First-principles data

optB88-vdW predicts that ScHfN (space group P3m1) has a DOS within ~0.2 eV of EF of 0.746 states/eV per atom, a mean magnitude of the group velocity on the Fermi surface of 2.641 10⁵ m/s, a free-carrier plasma energy averaged over all directions of 3.175 eV, a Drude plasma frequency for light polarized in the basal plane of 3.463 eV, a c-axis Drude plasma frequency of 2.504 eV and a ρ0λ averaged over transport directions of 15.66 10⁻¹⁶ Ω m².